Calculated properties

Compound; System; Theory; Remark; Result
LaF3(0001); ligand transfer F* + Hhfac → hfac* + HF, which hands hfac to a top La atom (originally bonded to 9 F), 1.33 nm² cell; RPBE//r2SCAN+rVV10; "not checked against measurements; includes a rearrangement after desorption"; desorption energy of the gaseous product -0.48 eV
otherwise uncovered Si₀.₅Ge₀.₅(001)-2×1, commensurate with the silicon lattice at −2.0% strain; reaction H* + H* → H2(g) (recombinative desorption) at neighbouring atoms of two dimers in one row (Si-H and Si-H), surface supercell of 2.36 nm²; RPBE//r2SCAN+rVV10; "not checked against measurements; includes a rearrangement after desorption; one random arrangement of the alloy"; desorption energy of the gaseous product -0.13 eV
Nb(110) with 3.3 F per nm² on its terrace; etch step *NbF3 + *F → NbF4(g) (the Nb is an adatom, and takes F from the terrace), 1.23 nm² cell; r2SCAN+rVV10; "not checked against measurements; the open-shell product is less sure; the product is barely a minimum"; desorption energy of the gaseous product 3.29 eV
H-covered Si(001)-2×1, strained by +1.5% in its plane; "reaction H* + H* → H2(g) (recombinative desorption; both atoms leave one Si atom) with both atoms from the first of two neighbouring top atoms that aren't dimerised (SiH-H and SiH-H), 2.44 nm² cell"; RPBE//r2SCAN+rVV10; "not checked against measurements; includes a rearrangement after desorption"; desorption energy of the gaseous product -0.38 eV
AlN(10-10) surface with every top-layer Al capped by one NH₂ and every top-layer N capped by one H; reaction N-H* + AlMe3 → N-AlMe2* + CH4 (first ligand exchange), surface supercell of 0.93 nm²; HSE06-D3(BJ)//r2SCAN+rVV10; "not checked against measurements; includes a rearrangement after desorption; other bonds change too"; desorption energy of the gaseous product -0.05 eV
β-Si₃N₄(0001) with OH and NH coverages of 6.0 and 6.0 nm⁻²; etch step (*N)2(*NH)SiF + HF(g) + NH3(g) → (*N)(*NH)SiF2 + *NH + NH3(g) (HF breaking the Si-N back bond (to *N), with NH3 as the proton's relay), in-plane cell area of 1.50 nm²; HSE06-D3(BJ)//r2SCAN+rVV10; "not checked against measurements; a better way to the gas may need less; the surface is metastable, as it has a lower form"; desorption energy of the gaseous product 0.42 eV
bare TiO₂-terminated tetragonal SrTiO₃(001); "etch step *Ti + *OH + HCl(g) → *Ti-Cl + H2O(g) (HCl turning OH into H2O, with its Cl going to Ti; once the site has reacted with 1 HCl), cell area 1.21 nm²"; RPBE//r2SCAN+rVV10; "not checked against measurements; a better way to the gas may need less"; desorption energy of the gaseous product 0.41 eV
α-quartz SiO₂(0001) slab at a geminal hydroxyl coverage of 9.7 OH/nm²; "etch step (*O)SiF3 + NH3(g) → *OH + SiF3(NH2)(g) (NH3 breaking the last Si-O back bond; once the site has reacted with 1 HF), in-plane cell area of 1.44 nm²"; RPBE//r2SCAN+rVV10; "not checked against measurements; a better way to the gas may need less"; desorption energy of the gaseous product 0.23 eV
hydroxylated monoclinic HfO₂(-111) surface with terminal and bridging OH densities of 2.3 and 2.3 nm⁻², respectively; reaction O-H* + HfCp(NMe2)3 → O-Hf(C5H5)(NMe2)2* + HNMe2 (first ligand exchange), surface supercell of 1.31 nm²; rev-vdW-DF2//r2SCAN+rVV10; "not checked against measurements; includes a rearrangement after desorption; other bonds change too"; desorption energy of the gaseous product -0.32 eV
surface-fluorinated β-Ga₂O₃(010), 11.6 F nm⁻²; "ligand transfer F* + AlCl(CH3)2 → CH3* + AlFCl(CH3), which hands CH3 to a top Ga atom (originally bonded to 3 F and 2 O; already with 1 CH3 in place of as many F), cell area 1.37 nm²"; ωB97M-V//r2SCAN+rVV10; "not checked against measurements; includes a rearrangement after desorption; the ligand ends on another atom; the surface is metastable, as it has a lower form"; desorption energy of the gaseous product -0.50 eV
bare monoclinic ZrO2(001); "etch step *Zr + *OH + HF(g) → *Zr-F + H2O(g) (HF turning OH into H2O; once the site has reacted with 1 HF), 1.07 nm² cell"; ωB97M-V//r2SCAN+rVV10; "not checked against measurements; a better way to the gas may need less; the surface is metastable, as it has a lower form"; desorption energy of the gaseous product 1.81 eV
Ru(0001) with 1.0×10¹⁴ Cl/cm² on its terrace; etch step *RuO2Cl + *Cl → RuO2Cl2(g) (the Ru is an adatom, and takes Cl from the terrace), cell area 1.01 nm²; RPBE//r2SCAN+rVV10; "not checked against measurements; a structure isn't fully relaxed"; desorption energy of the gaseous product (from its lowest adsorbed form found) 3.39 eV
hydroxylated (110) face of rutile SnO₂ with 4.7 terminal OH and 4.7 bridging OH per nm²; reaction O-H* + SnI4 → O-SnI3* + HI (first ligand exchange), surface supercell of 1.29 nm²; HSE06-D3(BJ)//r2SCAN+rVV10; "not checked against measurements; includes a rearrangement after desorption; other bonds change too; sensitive to the slab's thickness"; desorption energy of the gaseous product -0.06 eV
Mo(110) with 0.9×10¹⁴ F/cm² on its terrace; etch step *MoF2 + *F → MoF3(g) (the Mo is an adatom, and takes F from the terrace), cell area 1.12 nm²; RPBE//r2SCAN+rVV10; "not checked against measurements; a structure isn't fully relaxed; its electronic state is in doubt; the open-shell product is less sure"; desorption energy of the gaseous product 2.53 eV
disordered RuO2 layer on Ru(0001), with 3.8 OH per nm² (a model of ruthenium's native oxide); reaction O-H* + MoF6 → O-MoF5* + HF, 1.57 nm² cell; optB88-vdW//r2SCAN+rVV10; "not checked against measurements; its electronic state is in doubt; one patch of a glass that a learned potential made; the reference surface relaxed to a lower form"; desorption energy of the gaseous product 0.65 eV
hydroxylated α-Al2O3(0001), with 15.3 bridging OH per nm²; reaction O-H* + RuCp2 → O-Ru(C5H5)* + CpH (first ligand exchange), 1.37 nm² cell; HSE06-D3(BJ)//r2SCAN+rVV10; "not checked against measurements; includes a rearrangement after desorption"; desorption energy of the gaseous product -0.97 eV
Au(111) with 7.7×10¹⁴ F/cm² on its terrace; etch step *AuF + *F → AuF2(g) (the Au is an adatom, and takes F from the terrace), cell area 1.16 nm²; r2SCAN+rVV10; "not checked against measurements; the open-shell product is less sure"; "desorption energy of the gaseous product 2.20 eV; desorption energy of the gaseous product (from its lowest adsorbed form found) 2.28 eV"
Pt(111) with 0.9×10¹⁴ Br/cm² on its terrace; etch step *Pt + *Br → PtBr(g) (the Pt is an adatom, and takes Br from the terrace), cell area 1.07 nm²; RPBE//r2SCAN+rVV10; "not checked against measurements; its electronic state is in doubt; the open-shell product is less sure"; desorption energy of the gaseous product 3.04 eV
Ta(110) with 3.3×10¹⁴ Cl/cm² on its terrace; etch step *TaCl3 + *Cl → TaCl4(g) (the Ta is an adatom, and takes Cl from the terrace), cell area 1.23 nm²; RPBE//r2SCAN+rVV10; "not checked against measurements; its electronic state is in doubt; the open-shell product is less sure"; desorption energy of the gaseous product 1.95 eV
Si(001)-2×1 surface with a single subsurface P atom beneath the reactive site, otherwise clean; reaction H* + H* → H2(g) (recombinative desorption) at neighbouring atoms of two dimers in one row (Si-H and Si-H), surface supercell of 2.36 nm²; r2SCAN+rVV10; "not checked against measurements; a bare dimer is flat rather than buckled in some state; includes a rearrangement after desorption"; desorption energy of the gaseous product -0.17 eV
Cl-covered Si₀.₇₅Ge₀.₂₅(001) 2×1 surface, epitaxially strained by −1.0% to match Si; "reaction SiH4(g) + Cl* → H* + SiH3Cl(g) (exchange with a surface group; the two bonds swap partners) at a surface Si atom, surface supercell of 2.36 nm²"; RPBE//r2SCAN+rVV10; "not checked against measurements; includes a rearrangement after desorption; one random arrangement of the alloy"; desorption energy of the gaseous product -1.02 eV
GaN(0001), with three Cl for every four top Ga atoms; etch step *GaCl2 + *N + HF(g) + HF(g) → *GaCl2-F + *N-H + HF(g) (HF splitting its H-F bond over GaCl2 and N, with a second HF as the proton's relay), 1.05 nm² cell; rev-vdW-DF2//r2SCAN+rVV10; "not checked against measurements; a better way to the gas may need less; other bonds change too; the polar slab has an unscreened field; the product isn't quite the equation's"; desorption energy of the gaseous product 0.09 eV
Ir(111) with 1.0×10¹⁴ Cl/cm² on its terrace; etch step *Ir + *Cl → IrCl(g) (the Ir is an adatom, and takes Cl from the terrace), cell area 1.02 nm²; rev-vdW-DF2//r2SCAN+rVV10; "not checked against measurements; the open-shell product is less sure"; "desorption energy of the gaseous product 5.25 eV; desorption energy of the gaseous product (from its lowest adsorbed form found) 5.91 eV"
H-covered Ge(001)-2×1; "reaction H* + H* → H2(g) (recombinative desorption; both atoms leave one Ge atom) with both atoms from the first of two neighbouring top atoms that aren't dimerised (GeH-H and SnH-H), 2.56 nm² cell"; rev-vdW-DF2//r2SCAN+rVV10; "not checked against measurements; includes a rearrangement after desorption"; desorption energy of the gaseous product -0.25 eV
fluorine-covered rutile TiO₂(110) slab with 5.2 atop and 5.2 bridge-site F atoms per nm²; etch step *TiF2 + *O + HF(g) + HF(g) → *TiF2-F + *O-H + HF(g) (HF splitting its H-F bond over TiF2 and O, with a second HF as the proton's relay), reactant geometry around one Ti of the site: r(Ti-O) = 1.86, 1.90, 1.90, 2.02 Å, r(Ti-F) = 1.97, 1.97 Å, in-plane cell area 1.15 nm²; HSE06-D3(BJ)//r2SCAN+rVV10; "not checked against measurements; a better way to the gas may need less; sensitive to the slab's thickness; the surface is metastable, as it has a lower form"; desorption energy of the gaseous product 0.30 eV
Si(001)-2×1 surface with a single subsurface Ga atom beneath the reactive site, otherwise clean; reaction H* + H* → H2(g) (recombinative desorption) at neighbouring atoms of two dimers in one row (Si-H and Si-H), surface supercell of 2.36 nm²; r2SCAN+rVV10; "not checked against measurements; a bare dimer is flat rather than buckled in some state; includes a rearrangement after desorption; other bonds change too"; desorption energy of the gaseous product -0.11 eV
Al₀.₂₅Ga₀.₇₅N(000-1) with adsorbed H; "reaction Mg(C5H5)2(g) + H* → MgC5H5* + C5H6(g) (exchange with a surface group; the molecule's C atom bonds to the surface group's H atom, and the rest of the molecule stays on the surface) at a surface N atom, 0.75 ML H coverage, 1.04 nm² surface cell"; ωB97M-V//r2SCAN+rVV10; "not checked against measurements; includes a rearrangement after desorption; one random arrangement of the alloy"; desorption energy of the gaseous product -0.28 eV
NiAl(110) with 4.3 Cl per nm² on its terrace; etch step *NiCl + *Cl → NiCl2(g) (the Ni is an adatom, and takes Cl from the terrace), cell area 0.92 nm²; rev-vdW-DF2//r2SCAN+rVV10; "not checked against measurements; the open-shell product is less sure; the product is barely a minimum"; desorption energy of the gaseous product 2.69 eV
bare TiN(100); "etch step *Ti + *NH2 + HCl(g) → *Ti-Cl + NH3(g) (HCl turning NH2 into NH3; once the site has reacted with 2 HCl), 1.16 nm² cell"; rev-vdW-DF2//r2SCAN+rVV10; "not checked against measurements; a better way to the gas may need less"; desorption energy of the gaseous product 1.31 eV
Rh(111) with 9.1×10¹⁴ F/cm² on its terrace; etch step *RhF + *F → RhF2(g) (the Rh is an adatom, and takes F from the terrace), cell area 0.99 nm²; r2SCAN+rVV10; "not checked against measurements; its electronic state is in doubt; r2SCAN+rVV10's magnetism here may be an artefact; the open-shell product is less sure"; "desorption energy of the gaseous product 2.57 eV; desorption energy of the gaseous product (from its lowest adsorbed form found) 2.79 eV"
CuCl₂(001); ligand transfer Cl* + Zn(C2H5)2 → C2H5* + ZnCl(C2H5), which hands C2H5 to a top Cu atom (originally bonded to 4 Cl), cell area 1.67 nm²; HSE06-D3(BJ)//r2SCAN+rVV10; "not checked against measurements; a lower magnetic state may exist; its electronic state is in doubt; the product has a lower form"; desorption energy of the gaseous product 1.31 eV